Simulation summary

TASK on r2SCAN geometries predicts that P42/mnm SnO₂ with [Ce_Sn] = 1.1×10²¹ cm⁻³ (4.17% of Sn sites) (neutral dopants in a periodic supercell, undoped r2SCAN lattice parameters, without SOC) (remark: not checked against measurements) has a mean energy of the Ce f level in the conduction band (above the valence band edge) of 3.08 eV, a bottom of the Ce f level in the conduction band (above the valence band edge) of 2.67 eV, a top of the Ce f level in the conduction band (above the valence band edge) of 3.7 eV, a filling of the Ce f level in the conduction band of 0.0 % and a share on Ce of the Ce f level in the conduction band of 94 %. DFT (r2SCAN) gives SnO₂:Ce (P42/mnm, 3.12% of Sn sites, [Ce] = 8.6×10²⁰ cm⁻³) (neutral dopants in a periodic supercell, undoped r2SCAN lattice parameters, without SOC) (remark: not checked against measurements) a mean energy of the Ce f level in the conduction band (above the valence band edge) of 2.78 eV, a bottom of the Ce f level in the conduction band (above the valence band edge) of 2.38 eV, a top of the Ce f level in the conduction band (above the valence band edge) of 3.26 eV, a filling of the Ce f level in the conduction band of 0.0 % and a share on Ce of the Ce f level in the conduction band of 91 %.